First-principles data

We ran DFT-LDA on CMo2N2Nb (space group P-6m2) ((11-20)-plane biaxial strain: -1%) and found that its DOS near EF (about ±0.2 eV) is 0.275 states/eV per atom.

We ran DFT (PBEsol) on MoTi (space group C2/m) and found that its DOS near EF (about ±0.2 eV) is 1.166 states/eV per atom and its average vF is 3.553 10⁵ m/s.

We ran DFT (PBE) on Zr2TaN3 (space group P-3m1) and found that its DOS near EF (about ±0.2 eV) is 0.375 states/eV per atom.

We ran DFT (PBEsol) on NbO2 (space group P42/mnm) (on the lattice of VO2) and found that its DOS near EF (about ±0.2 eV) is 0.483 states/eV per atom.

We ran LAK on HfN3TiZr (space group P3m1) (-0.5% strain applied along the [0001] axis) and found that its DOS near EF (about ±0.2 eV) is 0.342 states/eV per atom.

When Au7Cu3 (space group C2) is calculated with DFT (PBE) (remark: doubtful: the k-mesh, or the interpolation on it, may be too coarse), the DOS near EF (about ±0.2 eV) is 0.318 states/eV per atom.

We ran PBE+D3(BJ) on C2GePb3 (space group P3m1) and found that its DOS near EF (about ±0.2 eV) is 0.234 states/eV per atom.

When NbTe4W (space group P-6m2) is calculated with r2SCAN meta-GGA, the DOS near EF (about ±0.2 eV) is 0.523 states/eV per atom.

When HfTaNbN3 (space group Imm2) (+3.6% uniaxial strain along [001], other dimensions held) is calculated with DFT (PBE), the DOS near EF (about ±0.2 eV) is 0.288 states/eV per atom, the elastic strain energy is 16.53 meV atom⁻¹ and the σ (uniaxial, tension positive) is 12.83 GPa.

We ran DFT (PBE) on CaO2OsS (space group P4/mmm) (remark: doubtful) and found that its DOS near EF (about ±0.2 eV) is 0.422 states/eV per atom.

We ran rev-vdW-DF2 on CdPbSnTe4 (space group R3m) (-4.5% strain applied along the [0001] axis) and found that its DOS near EF (about ±0.2 eV) is 0.570 states/eV per atom.

When AgBiO4Pt2 (space group I4/mmm) is calculated with DFT (PBE), the DOS near EF (about ±0.2 eV) is 0.996 states/eV per atom.